First-principles data

Tb3SbO7 [Cmcm, no. 63] was studied in r²SCAN, where its electron density of states mass equals 0.54 m_e, its effective density of conduction states at 300 K equals 9.9e+18 per cm³, its distance to the next conduction band equals 1.46 eV, its hole mass equals 1.6 m_e, its hole density of states mass equals 1.9 m_e and its effective density of valence states at 300 K equals 6.6e+19 per cm³.

Within r2SCAN+U+rVV10, FeSbO2Cl [P1] is found to have an electron density of states mass of 4.7 m_e, an effective density of conduction states at 300 K of 2.6e+20 per cm³, a distance to the next conduction band of its spin of 0.05 eV, a hole mass of 4.6 m_e, a hole density of states mass of 5.5 m_e and an effective density of valence states at 300 K of 3.3e+20 per cm³.